First-principles data

CaPd2P2 in I4/mmm, No. 139 was studied in DFT-r2SCAN, where its absorption of a small sphere in water (400 to 700 nm) equals 18 μm²/μm³ and its absorption of a small sphere in water (700 to 1350 nm) equals 11 μm²/μm³.
Within DFT-HSE06, MnFe2Co3 in P4/mmm, No. 123 is found to have a calculated band gap of 0.0 eV.
C16H16N2O2S in P-1, No. 2 was studied in r2SCAN+rVV10, where its field gradient Vzz (S) equals 20.3 ×10²¹ V/m², its field gradient's asymmetry (S) equals 0.92, its quadrupole coupling size (S) equals 34.0 MHz and its highest NQR line (S) equals 19.2 MHz.
GaHPo in Cm, No. 8 was studied in r2SCAN+rVV10, where its mean electron effective mass equals 0.27 electron masses.
Within DFT-r2SCAN, Y3Mg3Au2Ga in P-62m, No. 189 is found to have a permittivity at 633 nm (ε1) of -6.6 and a permittivity at 633 nm (ε2) of 19.
Within DFT-r2SCAN, Y2Sc4S9 in P-3c1, No. 165 is found to have a field gradient Vzz (Y) of 1.68 ×10²¹ V/m² and a field gradient's asymmetry (Y) of 0.00.
Within r2SCAN+rVV10, Eu3CdO in Pm-3m, No. 221 is found to have a unscreened plasma energy of free electrons of 2.92 eV, a lowest plasmon of 8.08 eV, a sunlight absorbed by an opaque piece of 52 %, a daylight through a 10 nm film of 42 % and a mean interband ε2 from 800 to 2500 nm of 21.
Y2Cu2Ga in C2/c, No. 15 was studied in DFT-r2SCAN, where its interband ε2 (3 eV) equals 6.4 and its interband ε2 (5 eV) equals 7.7.